{"formula": "γ-TiCu", "case": "(001) surface, 11.7 Å thick", "xc": "DFT-LDA", "work function [eV]": 3.56}
{"formula": "cubic Ti (titanium)", "sg": "Fm-3m", "case": "(110) surface, 5.7 Å thick", "xc": "PW91", "remark": "doubtful: it includes the strain energy of another functional's geometry", "surface energy [J/m²]": 1.86, "experimental value": "Ti (P63/mmc): mean surface energy = 1.7 J/m²"}
{"formula": "TiGe2 (titanium digermanide)", "case": "(010) slab, ca. 11 Å thick, outermost germanium exchanged for silicon", "xc": "DFT-LDA", "calculated band gap [eV]": 0.00}
{"formula": "rhombohedral Na2TaVO6", "sg": "R3", "xc": "DFT-LDA", "density [g/cm³]": 5.757, "mean distance to the nearest neighbour [Å]": 1.921, "lattice constant a [Å]": 5.319, "lattice constant c [Å]": 13.20, "mean distance from Na to its 3 nearest neighbours [Å]": 2.343}